At the LDA level, Cu2 Ga1 Rh1 (No. 123) (under uniaxial strain of +1% in the [110] direction) shows a mean density of states in a window of roughly ±0.2 eV centred on EF of 0.225 states/eV per atom, an average Fermi velocity of 6.720 10⁵ m/s, an energy relative to the unstrained structure of 0.982 meV/atom and a longitudinal stress in uniaxial tension (+) or compression (−) of 2.533 GPa.